Ag3Zn7Ga in P3m1; r²SCAN; silver 4d occupation number per atom: 9.8; centre of gravity of the occupied Ag 4d states with respect to the Fermi energy: -5.33 eV; zinc 3d occupation number per atom: 10; centre of gravity of the occupied Zn 3d states with respect to the Fermi energy: -7.88 eV; gallium 4s occupation number per atom: 1.6; centre of gravity of the occupied Ga 4s states with respect to the Fermi energy: -6.91 eV